Simulation summary

Crystal	Space group	Case	Functional	Remark	Result
N3 Ta2 W1	P3, #143	ε_biax = -3% in the (0001) plane	vdW-DF-cx	-	theoretical bandgap energy 0.0 eV
Cr1 Ru6 Sn1	P4/mmm, #123	-	MS1	-	atomic volume 14 Å³ per atom
Co1 Si1 Ta1	P-42m, #111	-	DFT (PBEsol)	-	reflectance at 589 nm 49.54 %; refractive index at 589 nm 4.879; k at 589 nm 2.028; k at 193 nm 2.890
IrCo8	I4/mmm	-	DFT (r2SCAN)	doubtful: it includes the strain energy of another functional's geometry	formation energy 0.0 eV atom⁻¹